DFT results

gadolinium pyrosilicate [P2_1/c], neutral missing O atom (v_O) (site 3 of 4), 44-atom supercell, referenced to the pure elements by SOGGA (remark: doubtful: it includes the strain energy of another functional's geometry) -> formation energy E_f 5.95 eV
Ba3Sc2WO9 [P-3m1], neutral H in an interstitial position (H_i), 30-atom supercell, referenced to the pure elements by HSE06 (remark: doubtful: it includes the strain energy of another functional's geometry) -> formation energy E_f 1.55 eV
Y2TaPd9 [P4/mmm], neutral Y-on-Pd antisite (Y_Pd) (site 4 of 4), 24-atom supercell, referenced to the pure elements by PBEsol -> formation energy E_f 2.10 eV
TaNbInC [P-6m2], neutral Ta interstitial, 32-atom cell, from the pure elements by r2SCAN+SOC (remark: doubtful: it includes the strain energy of another functional's geometry) -> formation energy E_f 6.65 eV
CdZnIn4O8 [R3m], neutral H interstitial, 28-atom cell, from the pure elements by TM (remark: doubtful: it includes the strain energy of another functional's geometry) -> formation energy E_f 0.12 eV
La2Zn4GaAl3 [P-4m2], neutral Zn-on-La antisite, 30-atom cell, from the pure elements by PET-MAD-S 1.6 (machine-learned potential) -> formation energy E_f 3.82 eV
BaAlGeF [P4/nmm], neutral Ba interstitial (Ba_i), 32-atom supercell, referenced to the pure elements by optB88-vdW (remark: doubtful: it includes the strain energy of another functional's geometry) -> formation energy E_f 3.45 eV
Ba3Hg10In [C2/m], neutral In-on-Hg antisite (In_Hg) (11-fold site), 28-atom supercell, referenced to the pure elements by PET-OMat-S (machine-learned potential) -> formation energy E_f -0.09 eV
LaY2Cu2Al7 [C2/m], neutral La-on-Al antisite (La_Al) (6-fold site), 36-atom supercell, referenced to the pure elements by r2SCAN -> formation energy E_f 3.27 eV
Ba2AuSi [R3m], neutral Si-on-Au antisite, 28-atom cell, from the pure elements by r2SCAN+SOC (remark: doubtful: it includes the strain energy of another functional's geometry) -> formation energy E_f 0.85 eV
In8P5As2Sb [Amm2], neutral H in an interstitial position (H_i), 32-atom supercell, referenced to the pure elements by HSE06 (remark: doubtful: it includes the strain energy of another functional's geometry) -> formation energy E_f 1.68 eV
TiMo3C2N2 [P3m1], neutral H interstitial, 32-atom cell, from the pure elements by HSE06 (remark: doubtful: it includes the strain energy of another functional's geometry) -> formation energy E_f -0.22 eV
MnAu4Al2 [I4/mmm], neutral missing Al atom (v_Al), 28-atom supercell, referenced to the pure elements by PBEsol -> formation energy E_f 1.72 eV
Fr2AsCl5 [I4mm], neutral missing Cl atom (v_Cl) (site 2 of 2), 32-atom supercell, referenced to the pure elements by r2SCAN -> formation energy E_f 2.62 eV
ZrNbCo4 [F-43m], neutral missing Nb atom (v_Nb), 24-atom supercell, referenced to the pure elements by PBEsol -> formation energy E_f 1.61 eV
AuAlS2 [P2/c], neutral Al-on-Au antisite (Al_Au), 32-atom supercell, referenced to the pure elements by SevenNet-l3i5 (machine-learned potential) -> formation energy E_f -0.28 eV
Ti2InS [R3m], neutral O in an interstitial position (O_i), 28-atom supercell, referenced to the pure elements by r2SCAN -> formation energy E_f -3.18 eV
Y10In3Sn3 [P-62m], neutral missing In atom (v_In), 32-atom supercell, referenced to the pure elements by HSE06 (remark: doubtful: it includes the strain energy of another functional's geometry) -> formation energy E_f 2.59 eV
Na2Ga2SSe3 [C2], neutral missing Na atom (v_Na), 48-atom supercell, referenced to the pure elements by PBEsol -> formation energy E_f 2.97 eV
Y3Ni8Ga [Cm], neutral Ga-on-Y antisite (next to 1 Ga, 12 Ni and 3 Y), 36-atom cell, from the pure elements by LDA (remark: doubtful: it includes the strain energy of another functional's geometry) -> formation energy E_f 1.08 eV
Y2PdAu3Ga4 [P-4m2], neutral missing Au atom (v_Au) (5-fold site), 30-atom supercell, referenced to the pure elements by PBEsol -> formation energy E_f 1.32 eV
Ti3MnFe2 [P4/mmm], neutral missing Ti atom (v_Ti) (next to 8 Fe), 24-atom supercell, referenced to the pure elements by MACE-MPA-0 (machine-learned potential) -> formation energy E_f 4.18 eV
tetraberyllium boride [P4/nmm], neutral B-on-Be antisite (B_Be) (11-fold site), B-rich case, periodic cell with 40 atoms by HSE06 (remark: doubtful: it includes the strain energy of another functional's geometry) -> formation energy E_f 1.26 eV
Sn4PtS10 [P-3m1], neutral missing Sn atom (v_Sn) (site 1 of 2), 45-atom supercell, referenced to the pure elements by rVV10 (remark: doubtful) -> formation energy E_f 5.03 eV
Ag4SnBi [F-43m], neutral H in an interstitial position (H_i), 24-atom supercell, referenced to the pure elements by PBEsol -> formation energy E_f 0.40 eV
Nb2Al [I4/mcm], neutral missing Nb atom (v_Nb), Nb-rich case, periodic cell with 24 atoms by WC (remark: doubtful: it includes the strain energy of another functional's geometry) -> formation energy E_f 3.08 eV
Hf3Fe2In [P4/mmm], neutral missing In atom (v_In), 24-atom supercell, referenced to the pure elements by PET-OMat-S (machine-learned potential) -> formation energy E_f 2.11 eV
In2Al6P5As3 [P3m1], neutral missing In atom (v_In) (next to 4 P), 64-atom supercell, referenced to the pure elements by optB86b-vdW (remark: doubtful: it includes the strain energy of another functional's geometry) -> formation energy E_f 3.33 eV
Pb7SnSe3Te5 [P1], neutral missing Pb atom (v_Pb) (site 6 of 7), 32-atom supercell, referenced to the pure elements by LDA (remark: doubtful: it includes the strain energy of another functional's geometry) -> formation energy E_f 1.86 eV
ordered Sr0.8Ca0.2Te [I4/mmm], neutral missing Te atom (v_Te) (next to 6 Sr), 30-atom supercell, referenced to the pure elements by MACE-MPA-0+D3(BJ) (machine-learned potential) -> formation energy E_f 4.17 eV
alpha′-CoFe, neutral missing Co atom (v_Co), Fe-rich case, periodic cell with 32 atoms by r2SCAN -> formation energy E_f 1.56 eV
Mg3AgIn [Pm-3m], neutral missing Ag atom (v_Ag), 30-atom supercell, referenced to the pure elements by HSE06 (remark: doubtful: it includes the strain energy of another functional's geometry) -> formation energy E_f 0.69 eV